formula	functional	remark	calculated E$_g$ (insulator) [eV]
film of silica on gallium nitride	dielectric-dependent PBE0	a learned potential made the glass	9.83
amorphous La0.5Y0.5O0.91N0.39 on 4H-SiC	dielectric-dependent PBE0	a learned potential made the glass	3.16
film of Si$_{0.8}$Sc$_{0.2}$O$_{1.63}$N$_{0.18}$ on 4H-SiC	dielectric-dependent PBE0	a learned potential made the glass	7.42
film of Al$_{0.9}$Y$_{0.1}$O$_{1.09}$N$_{0.27}$ on 4H-SiC	dielectric-dependent PBE0	a learned potential made the glass	5.86